Simulation summary

a mean-field microkinetic model on rev-vdW-DF2 (worse than guessing on published processes) run on thermal ALD cycle NiCl2 / purge / CH3CH(CH3)OH / purge for Ni on Ni(111), doses: 10 Pa for 2 s then 100 Pa for 10 s, with 5 s purges (remark: this model missed its lab check; growth may be false or begin too cold, as the functionals may put it too far downhill; may miss an oxide, with no Hubbard U; no growth of Ni, with solid NiCl2 favoured; growth may be false, as a reactant would probably just condense) finished: net Ni growth per cycle at 200 °C = 0.00 atoms/nm²